Computed values

- Sc2O3 on GaAs: DFT-r2SCAN (remark: a learned potential made the glass; this method failed its lab check) insulator mass density ρ 3.718 g/cm3, high-frequency dielectric constant of the insulator 4.258
- Al0.8Pr0.2O1.5 on Si: DFT-r2SCAN (remark: a learned potential made the glass; this method failed its lab check) insulator mass density ρ 3.734 g/cm3, high-frequency dielectric constant of the insulator 2.915